According to rev-vdW-DF2, SnGa3Cu4Sr2 (space group No. 115) has a formation enthalpy of -0.30 eV atom⁻¹. According to r²SCAN, CsHIF7 (space group No. 2) has a formation enthalpy of -2.04 eV atom⁻¹. According to PET-OMAD-S (machine-learned potential), AlCuPtZr (space group No. 216) has a formation enthalpy of -0.73 eV atom⁻¹. At the PET-MAD-S 1.6 (machine-learned potential) level, IrBaP (space group No. 64) shows a formation enthalpy of -1.12 eV atom⁻¹. According to r2SCAN+rVV10, NbSc2B6 (space group No. 191) (remark: doubtful: it includes the strain energy of another functional's geometry) has a formation enthalpy of -0.97 eV atom⁻¹. At the GGA-PBEsol level, Cu2RhTi (space group No. 139) shows a formation enthalpy of -0.40 eV atom⁻¹. According to HSE, NbHf2C3 (space group No. 164) (remark: doubtful: it includes the strain energy of another functional's geometry) has a formation enthalpy of -0.95 eV atom⁻¹. According to r²SCAN, Fe2P-type Pt2Ge (space group P-62m) has a formation enthalpy of -0.36 eV atom⁻¹.